Calculated properties

## Ru2Pt (Immm, #71), Ni_Ru, 1 in 18
DFT (PBE) results
lattice constant a: 2.721 Å
lattice constant b: 3.822 Å
lattice constant c: 8.254 Å
mean distance from the doped site to its 12 nearest neighbours: 2.730 Å
change in volume per atom: -0.601 %

## Ti4MoN5 (C2/m, #12), neutral v_N (next to 2 Mo and 4 Ti), 30-atom cell, from the pure elements
MACE-MPA-0 (machine-learned potential) results
formation energy: 1.58 eV

## GaAlNAs(11-20) (R3m, #160), 5.3 Å film
DFT-LDA results
ionization energy: 4.94 eV

## Sn2CGe (R3m), (11-20) surface, 7.7 Å film
DFT-LDA results
remark: doubtful: the gap is so narrow that the bands may be crossed or inverted
calculated band gap: 0.12 eV